## Mg2CdO3 in P-6m2, No. 187
SCAN+rVV10 results
heat of formation: -2.3 eV/atom

## K2LiYI6 in R3, No. 146
r2SCAN results
heat of formation: -1.7 eV/atom

## Mg2Cu in P63/mmc
MS1 results
heat of formation: 0.0 eV/atom
measured: Mg2Cu (orthorhombic, Fddd): formation enthalpy = -29.5 kJ/mol, or -0.102 eV/atom (298 K)

## Cd3ZnS3Te in Pm
rMS-RPBEl results
heat of formation: -0.5 eV/atom

## NaAgCaPbCl6 in R3, No. 146
vdW-DF3-opt1 results
heat of formation: -1.7 eV/atom

## NbRu3 in Pmm2
MS0 results
remark: doubtful: it includes the strain energy of another functional's geometry
heat of formation: -0.1 eV/atom

## NaInS2 in R-3m
PBEsol+D3(BJ) results
heat of formation: -1.1 eV/atom

## NaSe in Immm, No. 71
r²SCAN+D3(BJ) results
remark: doubtful: it includes the strain energy of another functional's geometry
heat of formation: -0.9 eV/atom
measured: NaSe (P-62m): formation enthalpy = -46.4 kcal/mol (298 K)

## RaSe2 in C2/c, No. 15
r2SCAN results
heat of formation: -1.5 eV/atom

## La2Co2I in P-6m2, No. 187
SCAN results
heat of formation: -0.7 eV/atom

## BaTiP2O8 in P-3m1, No. 164
r²SCAN+D3(BJ) results
heat of formation: -3.0 eV/atom

## SrSe4 in Cmmm, No. 65
r2SCAN results
heat of formation: -0.8 eV/atom